{"compound": "GaAlO3", "space_group": "R-3c", "method": "PBEsol", "energy of formation [eV per atom]": -2.43}